## Be2Zn3CdS4Te2 (P1)
r2SCAN results
conduction-band effective mass: 0.21 m_e